## film of In (101) on LaScO3 (001)
r2SCAN+rVV10 with HSE06 band edges results
remark: this method failed a lab check: a barrier's change between two metals on one substrate
electron barrier: 2.22 eV
hole barrier: 3.62 eV